Computed values

Compound, System, Functional, Remark, Result
a free-standing (111) film of 5 cation layers cut from monoclinic (P21/c) HfO2, with 1 HF taken up on each face per 49 Å² cell, r²SCAN+rVV10, not checked against measurements; sensitive to the arrangement of H, abs. face-to-face vacuum-level offset 0.00 eV; shift in bulk-based ionization potential from the bare-slab value (averaged over both surfaces) 0.37 eV
vacuum-separated ZrO2 (001) slab containing 6 cation planes and constructed from the nonpolar orthorhombic structure (space group Pbcn), "orientation given for a 5.0 × 5.6 × 5.2 Å bulk cell, each surface carrying 1 adsorbed H2O per 28 Å²", PBEsol on r²SCAN+rVV10 geometries, not checked against measurements; the Pbcn crystal isn't quite a minimum; it may have no barrier to the lower form; sensitive to the arrangement of H; only metastable, abs. face-to-face vacuum-level offset 0.00 eV
free-standing (211) slab of antipolar orthorhombic (Pbca) Hf0.5Zr0.5O2 with 5 cation layers, "indices in the a, b, c = 10.0, 5.2, 5.1 Å setting, Hf/Zr alternating plane by plane, after adsorption of 8 H2O per side per 90 Å² cell", LDA on r²SCAN+rVV10 geometries, not checked against measurements; some molecules are loosely bound and turn easily; sensitive to the arrangement of H, abs. face-to-face vacuum-level offset 0.18 eV